DFT results

Task: estimate the r2SCAN+rVV10 result for the reaction Zr(SCH3)3* + F* → Zr vacancy + ZrF(SCH3)3(g) at a top Zr atom (originally bonded to 6 F; already out on the surface, 6.4 Å from its lattice site) on fluorinated (-111) facet of m-ZrO2 carrying 18.0 F per square nanometre (for a reconstructed variant of the surface, lateral cell area 1.33 nm²) (remark: not checked against measurements; a state may be metastable; includes a rearrangement of the surface; the surface has many rebuilt forms, and lower ones may exist; the surface is metastable, as it has a lower form).
Answer: desorption energy of the etch product 3.56 eV

Q: What does rev-vdW-DF2//r2SCAN+rVV10 give for the reaction AlCl3(N2H4)* + 3 H* (on O) → Al vacancy holding 3 H + AlCl3(N2H4)(g) at a top Al atom (originally bonded to 3 O) on bare (0001) face of alpha-phase Al2O3 (lateral cell area of 1.37 nm²) (remark: not checked against measurements; a state may be metastable)?
A: The desorption energy of the etch product is 2.67 eV.

Q: What does RPBE//r2SCAN+rVV10 give for the reaction Cu(PEt3)* + 2 Cl* → Cu vacancy + CuCl2(PEt3)(g) at a top Cu atom (originally bonded to 4 Cl) on CuCl2 (001) (lateral cell area of 1.67 nm²) (remark: not checked against measurements; a lower magnetic state may exist; a state may be metastable; its electronic state is in doubt)?
A: The desorption energy of the etch product is -0.09 eV.

Task: estimate the r2SCAN+rVV10 result for the reaction Mn(PF3)2* + 2 Cl* → Mn vacancy + MnCl2(PF3)2(g) at a top Mn atom (originally bonded to 5 Cl) on MnCl2 (10-14) (lateral cell area of 1.58 nm²) (remark: not checked against measurements; a state may be metastable).
Answer: desorption energy of the etch product 2.26 eV

Task: estimate the rev-vdW-DF2//r2SCAN+rVV10 result for the reaction Ti(HCOO)3* + F* → Ti vacancy + TiF(HCOO)3(g) at a top Ti atom (originally bonded to 4 O and 2 F) on fluorinated anatase TiO2(101) at 10.3 F/nm² (lateral cell area of 1.16 nm²) (remark: not checked against measurements).
Answer: desorption energy of the etch product 2.86 eV

Task: estimate the HSE06-D3(BJ)//r2SCAN+rVV10 result for the reaction SrI2* → Sr vacancy + SrI2(g) at a top Sr atom (originally bonded to 7 F) on SrF2 (111) (lateral cell area of 1.29 nm²) (remark: not checked against measurements; a state may be metastable).
Answer: desorption energy of the etch product 6.51 eV

Q: What does rev-vdW-DF2//r2SCAN+rVV10 give for the reaction Cd(CO)* + 2 F* → Cd vacancy + CdF2(CO)(g) at a top Cd atom (originally bonded to 7 F) on CdF2(111) (1.50 nm² cell) (remark: not checked against measurements)?
A: The desorption energy of the etch product is 3.94 eV.

Task: estimate the rev-vdW-DF2//r2SCAN+rVV10 result for the reaction Zr(CH3COO)4* → Zr vacancy + Zr(CH3COO)4(g) at a top Zr atom (originally bonded to 6 F) on β-phase ZrF4(100) (lateral cell area of 1.54 nm²) (remark: not checked against measurements; a state may be metastable).
Answer: desorption energy of the etch product 3.30 eV

Task: estimate the r2SCAN+rVV10 result for the reaction ZrH3* + F* → Zr vacancy + ZrH3F(g) at a top Zr atom (originally bonded to 6 F) on amorphous-state ZrF4 (lateral cell area of 1.39 nm²) (remark: not checked against measurements; one site of one small amorphous model).
Answer: desorption energy of the etch product 3.93 eV

Task: estimate the HSE06-D3(BJ)//r2SCAN+rVV10 result for the reaction Al(OH)* + 2 F* → Al vacancy + AlF2(OH)(g) at a top Al atom (originally bonded to 5 F) on α-AlF3(01-12) at its fivefold site (1.92 nm² cell) (remark: not checked against measurements).
Answer: desorption energy of the etch product 5.60 eV

Q: What does rev-vdW-DF2//r2SCAN+rVV10 give for the reaction Mg(CH3COO)* + Cl* → Mg vacancy + MgCl(CH3COO)(g) at a top Mg atom (originally bonded to 5 Cl) on MgCl2 (10-14) (lateral cell area of 1.56 nm²) (remark: not checked against measurements)?
A: The desorption energy of the etch product is 3.00 eV.

Q: What does RPBE//r2SCAN+rVV10 give for the reaction Fe(acac)* + 2 F* → Fe vacancy + FeF2(acac)(g) at a top Fe atom (originally bonded to 5 F) on FeF3(01-12) at its fivefold site (lateral cell area of 1.33 nm²) (remark: not checked against measurements)?
A: The desorption energy of the etch product is 1.71 eV.

Q: What does RPBE//r2SCAN+rVV10 give for the reaction Sn(Me2amd)3* + F* → Sn vacancy + SnF(Me2amd)3(g) (Me2amd = N,N'-dimethylacetamidinate) at a top Sn atom (originally bonded to 6 F) on SnF4(001) (1.65 nm² cell) (remark: not checked against measurements; a state may be metastable)?
A: The desorption energy of the etch product is 0.98 eV.

Q: What does r2SCAN+rVV10 give for the reaction Hf(SCH3)4* → Hf vacancy + Hf(SCH3)4(g) at a top Hf atom (originally bonded to 6 F) on HfF4 (100) (lateral cell area of 1.52 nm²) (remark: not checked against measurements; a state may be metastable)?
A: The desorption energy of the etch product is 3.88 eV.

Task: estimate the HSE06-D3(BJ)//r2SCAN+rVV10 result for the reaction Y(HCOO)2* + F* → Y vacancy + YF(HCOO)2(g) at a top Y atom (originally bonded to 8 F) on YF3 (010) (lateral cell area of 1.66 nm²) (remark: not checked against measurements).
Answer: desorption energy of the etch product 5.67 eV

Q: What does RPBE//r2SCAN+rVV10 give for the reaction FeCl2(CO)* → FeCl2(CO)(g) at the added Fe atom (originally bonded to 4 Fe) on Fe(110) + adatom (lateral cell area of 1.44 nm²) (remark: not checked against measurements; a ligand lies nearer to the terrace than to the adatom; a state may be metastable)?
A: The desorption energy of the etch product is 3.12 eV.

Q: What does ωB97M-V//r2SCAN+rVV10 give for the reaction MgCl2* → Mg vacancy + MgCl2(g) at a top Mg atom (originally bonded to 3 O and 3 F) on fluorinated MgO(111), with 13.1 F per nm² (lateral cell area of 1.22 nm²) (remark: not checked against measurements; a state may be metastable)?
A: The desorption energy of the etch product is 5.08 eV.

Q: What does r2SCAN+rVV10 give for the reaction Co(hfac)2* → Co(hfac)2(g) at the added Co atom (originally bonded to 4 Cl) on CoCl2(10-14) carrying one additional CoCl2 formula unit (lateral cell area of 1.49 nm²) (remark: not checked against measurements; another spin state is close in energy)?
A: The desorption energy of the etch product is 1.34 eV.

Q: What does HSE06-D3(BJ)//r2SCAN+rVV10 give for the reaction Ga(N2H4)* + 3 F* → Ga vacancy + GaF3(N2H4)(g) at a top Ga atom (originally bonded to 5 F) on GaF3(01-12) at its fivefold site (lateral cell area of 2.01 nm²) (remark: not checked against measurements)?
A: The desorption energy of the etch product is 4.99 eV.

Q: What does r2SCAN+rVV10 give for the reaction Hf(C2H5)2* + 2 F* → Hf vacancy + HfF2(C2H5)2(g) at a top Hf atom (originally bonded to 6 F) on amorphous HfOF2 (1.39 nm² cell) (remark: not checked against measurements; one site of one small amorphous model)?
A: The desorption energy of the etch product is 3.21 eV.

Task: estimate the RPBE//r2SCAN+rVV10 result for the reaction Sc(NH2)2* + F* → Sc vacancy + ScF(NH2)2(g) at a top Sc atom (originally bonded to 5 F) on ScF3(100) at its fivefold site (1.62 nm² cell) (remark: not checked against measurements; includes a rearrangement of the surface; the vacancy's form may be peculiar to r2SCAN+rVV10).
Answer: desorption energy of the etch product 4.70 eV

Q: What does HSE06-D3(BJ)//r2SCAN+rVV10 give for the reaction Cu(CH3)* → Cu vacancy + Cu(CH3)(g) at a top Cu atom (originally bonded to 3 Cl) on CuCl (110) (lateral cell area of 1.60 nm²) (remark: not checked against measurements; the whole slab distorted, so it may not be the real surface)?
A: The desorption energy of the etch product is 2.57 eV.

Q: What does HSE06-D3(BJ)//r2SCAN+rVV10 give for the reaction Mg(THF)2* + 2 F* → Mg vacancy + MgF2(THF)2(g) at a top Mg atom (originally bonded to 5 F) on MgF2(110) (1.58 nm² cell) (remark: not checked against measurements; a state may be metastable)?
A: The desorption energy of the etch product is 4.71 eV.

Q: What does rev-vdW-DF2//r2SCAN+rVV10 give for the reaction Zn(PEt3)* + 2 Cl* → Zn vacancy + ZnCl2(PEt3)(g) at a top Zn atom (originally bonded to 4 Cl) on (100)-oriented δ-ZnCl2 surface (lateral cell area of 1.82 nm²) (remark: not checked against measurements)?
A: The desorption energy of the etch product is 2.30 eV.